Simulation summary

At the r2SCAN+rVV10 level, the reaction Y-O + HBr → Y-Br + H-O of one molecule with one Y-O bond in Y2O3 glass (at one 2.45 Å bond picked as typical, with the attacked Y bonded to 7 O, and the leaving O to 4 Y at angles of 88°, 91° and 141° to the bond, in the product) (remark: a learned potential made the glass; other bonds change too; the molecule falls apart with no barrier; the attacked bond doesn't fully break) shows a separation between the Y under attack and the departing O of 2.64 Å, a distance from the molecule-derived Br to the attacked Y site of 2.95 Å, a Br(molecule)–H(transferred) distance of 2.87 Å and an O(leaving)–H(transferred) distance of 0.99 Å.